DFT results

## (100) CrB-type vanadium monoboride surface, 7.5 Å film
PET-OMAD-S (machine-learned potential) results
surface formation energy: 4.33 J/m2

## (001) tetragonal SrNi4P2 surface (P4_2/mnm, tetragonal), 7.0 Å film
GGA-PBEsol results
calculated E_g: 0.00 eV